Simulation summary

When GeSb2Te4 in R3m (biaxially strained by -2% in the (0001) plane) is calculated with LAK (remark: doubtful: the gap is so narrow that the bands may be crossed or inverted), the calculated minimum direct energy gap is 0.183 eV.
We ran PBEsol on ordered Ga1.5In0.5S3 in R3 and found that its harmonic mean of the directional hole effective masses is 0.583 m₀, its Voigt–Reuss–Hill shear modulus is 28.69 GPa, its aggregate Young's modulus Y (VRH) is 77.75 GPa, its elastic constant C11 is 145.1 GPa and its elastic constant C12 is 81.98 GPa.